| compound | symmetry | system | functional | remark | result |
|---|---|---|---|---|---|
| a shorted capacitor of tetragonal (P4mm) KNbO3 (001) between Co-ended CoAl(001) electrodes | - | 16 cation planes thick, ending in NbO2 below and KO above, CsCl-type CoAl strained to fit the film, abrupt single-domain model, polarized toward the top interface | r2SCAN+rVV10 | the same calculation in HSE06 missed its lab check; carriers spilled into the film in r2SCAN+rVV10, so barriers and fields reflect a pinned band edge, not the interface | electron Schottky barrier height with polarization pointing away from the interface 0.44 eV; n-type Schottky barrier with polarisation pointing towards the interface -0.17 eV; hole injection barrier at the electrode from which the polarization points away 1.53 eV; hole barrier Φh at the interface with positive bound polarization charge 2.15 eV |
| the aqueous oxidation of the Ge-Si bond of Ge(SiH3)(OH)2-SiH3 (a cluster model of SiGe) by H2SO5 | - | 3 further explicit waters, etchant at 1 mol/L, its parts already together, multistep oxidation | ωB97M-V/SMD//B3LYP-D4 | this method missed its lab check | G_rel of the reactant complex (RC) at 25 °C, with the infinitely separated reactants set to zero 2.5 kJ mol⁻¹ |
| single La impurity in porous organosilicate glass (SiCOH) with methyl groups numbering two-thirds of the Si atoms | - | averaged over the lowest-energy site in each cell | r2SCAN+rVV10 on r2SCAN geometries | not checked against measurements; the glass is a bond-switching model | ε(2+/+) − Ev 1.62 eV; ε(+/0) − Ev 4.86 eV |
| amorphous oxide of In and Ga in the atomic ratio 1:2 | - | O atom (neighbours Ga at 1.86 Å (which has 5 O), Ga at 1.93 Å (5 O), In at 2.44 Å (6 O); 2.87 Å from the defect) at an O vacancy (charge +2; the missing O was bonded to 1 In and 2 Ga; nearest metals Ga at 2.1 Å, Ga at 2.4 Å, Ga at 2.8 Å, In at 3.2 Å and Ga at 3.4 Å), convolved with a 1 eV broadening function, energies calibrated on the observed peak of ZnO | LAK with a full core hole on r2SCAN geometries | not checked against measurements; a learned potential made the glass; includes a lasting rearrangement of the glass | absolute height of the 1st of 4 peaks in the oxygen K-edge absorption spectrum 0.81 Mb; O K-edge XANES peak height (absolute cross section, 2nd of 4 peaks) 0.84 Mb; maximum cross-section of the 3rd of 4 peaks in the O K-edge absorption spectrum 0.66 Mb; cross section at the 4th of 4 maxima in the O K-edge XANES 0.44 Mb |
| bare Mo(110) slab | - | C atom (in C5H5; bonded to H and 2 C, and to 2 Mo of the surface; one of 4 alike) of the adsorbed product of the step CoCp2 → Co(C5H5)* + C5H5*, coverage = 0.89/nm2 | PBEsol ΔSCF on r2SCAN+rVV10 geometries | not checked against measurements; the product may have lower forms | work-function-corrected C 1s binding energy shift vs. C with 4 bonded H neighbours in CH4 vapour (Φ of the adsorbate-free surface added) -1.69 eV |
| an extra Na atom in amorphous WSi2 | - | relaxed from the largest voids, mean over sites | PBEsol on r2SCAN geometries | not checked against measurements; a learned potential made the glass | E_sol (ref. bulk Na) 0.95 eV |
| AlN(10-10), with one NH2 on each top Al and one H on each top N | - | N atom (in C2H8AlN2; bonded to 2 H and N; accepting an H bond from N) of the adsorbed product of the step N-AlEt2* + N2H4 → N-AlEt(NHNH2)* + C2H6 (earlier: AlEt3 monomer binds at N-H and loses Et as C2H6), coverage 1.08 per nm² | PBEsol ΔSCF on r2SCAN+rVV10 geometries | not checked against measurements; the product may have lower forms | N 1s core-level shift with respect to N bound to 2 H and another N in gaseous N2H4 -1.97 eV |
| 4H-silicon carbide | No. 186 | Sc–Cl defect pair (Sc_Si–Cl_C), 4H polytype, charge -1, spin 1/2, on the hexagonal site of C and the quasi-cubic site of Si, about C1 symmetry, nucleus: C with 4 Si at 1.84 to 1.90 Å, 1.84 Å from the atom with the most spin | HSE06 | - | A(¹³C) principal value (smallest in magnitude) 29.2 MHz; principal ¹³C hyperfine coupling constant of intermediate magnitude 29.6 MHz; A(¹³C) principal value (largest in magnitude) 35.1 MHz; part of the ¹³C hyperfine constant a_iso due to core-electron spin polarization -0.32 MHz |